Simulation summary

V2Ir3Al in P4/mmm, no. 123, Al-site Sn, site fraction 1/4 / r2SCAN / lattice parameter a 2.801 angstrom / lattice parameter c 10.64 angstrom / ⟨d_NN⟩ (dopant site, 12-fold coordination) 2.725 angstrom / volumetric strain based on volume per atom 2.281 %
double perovskite Ba2InSbO6, In-site Hg, site fraction 1/4 / r2SCAN / lattice parameter a 8.337 angstrom / ⟨d_NN⟩ (dopant site, 6-fold coordination) 2.234 angstrom / volumetric strain based on volume per atom 1.495 %
ScAu in Pm-3m, no. 221, Sc-site Hf, site fraction 1/16 / r2SCAN / lattice parameter a 3.386 angstrom / ⟨d_NN⟩ (dopant site, 8-fold coordination) 2.882 angstrom / volumetric strain based on volume per atom 0.154 %
Zr7C2N5 in C2/m, no. 12 / r2SCAN / lattice parameter a 5.668 angstrom / lattice parameter b 3.272 angstrom / lattice parameter c 18.76 angstrom
AgIn3P2Se2 in P-4m2, no. 115, In-site Cd (next to 4 P), site fraction 1/12 / r2SCAN / lattice parameter a 4.186 angstrom / lattice parameter c 12.23 angstrom / ⟨d_NN⟩ (dopant site, 4-fold coordination) 2.556 angstrom / volumetric strain based on volume per atom -0.386 %
Nb6RuAu in Pm-3, no. 200, Au-site Li, site fraction 1/4 / r2SCAN / lattice parameter a 5.169 angstrom / ⟨d_NN⟩ (dopant site, 12-fold coordination) 2.879 angstrom / volumetric strain based on volume per atom -0.540 %
Ta5NbC6 in P-3m1 / PBEsol / lattice parameter a 3.141 angstrom / lattice parameter c 15.38 angstrom
RuRh2Al3 in P4/mmm, no. 123 / r2SCAN / lattice parameter a 2.980 angstrom / lattice parameter c 8.920 angstrom